Simulation summary

DFT-r2SCAN run on substitutional Cu on Al sites at the Σ5 (310)[001] STGB in L1₂ Al3Sc, 0.95 solutes per nm² of boundary (remark: not checked against measurements) finished: segregation energy from the same sort of site in bulk Al3Sc (negative if bound) (most stable site) = -0.71 eV